First-principles data

r2SCAN+rVV10 gives AuPTe (P21, no. 4) a volume of 25.1 Å³ per atom.

r2SCANh gives BiTh2ON (Cccm, no. 66) a calculated least direct gap of 1.10 eV, a density of 10.76 g/cm³ and an energy above competing phases of -81 meV/atom.

r2SCAN+rVV10 gives ordered PdI2.5Br0.5 (Fdd2, no. 43) a volume of 30.5 Å³ per atom.

r2SCAN+rVV10 predicts that Rb2SiH6 (Fm-3m, no. 225) has a net magnetic moment of 0.00 μB per atom.

r²SCAN gives BaPtSn (P213, no. 198) a density of 8.20 g/cm³, an energy above competing phases of -92 meV/atom, a cohesive energy of 4.62 eV/atom and a states at Fermi level of 0.20 per eV per atom.

r2SCAN+rVV10 gives Ba2Cd3Al (R-3m) a density of 6.20 g/cm³, an energy above competing phases of 70 meV/atom, a cohesive energy of 2.32 eV/atom and a states at Fermi level of 0.75 per eV per atom.

r²SCAN predicts that Ba2ZrGeO6 (P63/mmc, no. 194) has a net magnetic moment of 0.00 μB per atom.

HSE gives CsCd4As3 (P4/mmm, no. 123) a calculated band gap of 0.83 eV.

GGA-PBE predicts that BaRh2Ge2 (I4/mmm) has a net magnetic moment of 0.00 μB per atom.

r²SCAN predicts that paracostibite (cobalt antimony sulfide) has a net magnetic moment of 0.00 μB per atom.

r2SCAN+rVV10 gives RbTl2SbF6 (Fm-3m, no. 225) a density of 5.68 g/cm³, an energy above competing phases of 203 meV/atom and a cohesive energy of 3.60 eV/atom.

r²SCAN predicts that La2Ru3Zn14 (R-3m, no. 166) has a formation energy of -0.28 eV per atom.

r2SCAN+rVV10 predicts that NaBiO2 (Fdd2) has a calculated band gap of 1.99 eV.

r²SCAN predicts that GdYPt2In (P42/mnm, no. 136) has a density of 11.23 g/cm³, an energy above competing phases of 31 meV/atom, a cohesive energy of 5.54 eV/atom and a states at Fermi level of 0.61 per eV per atom.

r²SCAN predicts that HgF2 (mercuric fluoride) (P-6m2, no. 187) has a formation energy of -1.47 eV per atom. When HgF2 (cubic, Fm-3m) is measured, the formation enthalpy is -421 kJ/mol.

r2SCAN+rVV10 predicts that Hf3TeSe2S3 (Cc) has a formation energy of -1.57 eV per atom.